PBEsol run on monoclinic AlInO3 (No. 8), under biaxial strain of -3% in the (001) plane, other dimensions fixed finished: mean nearest-neighbour distance = 1.884 Å, shortest O–neighbor distance in the first coordination shell = 1.759 Å, longest O bond length in the first coordination shell = 2.188 Å
PET-MAD-S 1.6 (machine-learned potential) run on trigonal Al3InN3As (No. 156), +1% equibiaxial strain in (0001) finished: energy relative to the unstrained structure = 2.012 meV per atom, mean biaxial stress (tension positive) = 2.247 GPa
PBEsol run on hexagonal LuH3O3 (No. 173), under biaxial strain of +3% in the (11-20) plane, other dimensions fixed (remark: doubtful: a control may not isolate what it is meant to, or may not be quite as described) finished: hole effective mass (harmonic mean over directions) = 1.011 m₀
PBE+U run on Rb2Li3CrO4 (Ibam) finished: highest spin magnetic moment among all atomic sites = 2.830 μB
PBE run on BiSbTe3, sheet finished: hole effective mass (harmonic mean over directions) = 0.475 m₀
PBEsol run on monoclinic Fe3Ru3Gd2Si4 (No. 10) (remark: doubtful) finished: density of electronic states g(E) within roughly 0.4 eV on either side of the Fermi level = 0.802 states/eV per atom, electron spin polarization in an energy window around EF = 36.55 %, highest spin magnetic moment among all atomic sites = 6.857 μB
PBEsol run on tetragonal Zr4CAs4 (No. 139), at 0.5 GPa finished: volume per atom = 25.6 Å3/atom
optB86b-vdW run on trigonal MgGe2WO5 (No. 156), at 0.5 GPa (remark: doubtful) finished: density of electronic states g(E) within roughly 0.2 eV on either side of the Fermi level = 0.371 states/eV per atom
PBE run on rhombohedral Pb2SSe (No. 166), -1.5% [1-100] uniaxial strain finished: wavenumber of the lowest-lying optical phonon at the Brillouin zone centre (negative if imaginary) = 32.71 cm-1
PBEsol run on hexagonal NiAgRh6 (No. 187) finished: density of electronic states g(E) within roughly 0.2 eV on either side of the Fermi level = 1.637 states/eV per atom, electron spin polarization in an energy window around EF = -27.06 %, highest spin magnetic moment among all atomic sites = 0.910 μB
PET-MAD-S 1.6 (machine-learned potential) run on orthorhombic GaCuSeTe (No. 24), under biaxial strain of +3% in the (001) plane, other dimensions fixed finished: wavenumber of the lowest-lying optical phonon at the Brillouin zone centre (negative if imaginary) = 60.41 cm-1
PBE run on orthorhombic TiZrCa2O6 (No. 38) finished: volume per atom = 13.5 Å3/atom
HSE06 run on BAlAsSb (P3m1) finished: calculated Eg = 1.20 eV
PBE+D3(BJ) run on tetragonal Cu2MgSe2 (No. 115) (remark: without LO-TO splitting) finished: top zone-centre optical mode = 306 cm-1
PET-OMAD-S (machine-learned potential) run on Hf2TiC3 (P-3m1), +0.75% biaxial strain in the (0001) plane finished: energy relative to the unstrained structure = 1.893 meV per atom, mean biaxial stress (tension positive) = 3.522 GPa
PBEsol run on cubic Al2BiLuO6 (No. 225) finished: unit-cell edge length a = 7.398 Å, calculated density = 8.757 g/cm3, mean nearest-neighbour distance = 2.003 Å, shortest Al–neighbor distance in the first coordination shell = 1.850 Å, longest Al bond length in the first coordination shell = 1.850 Å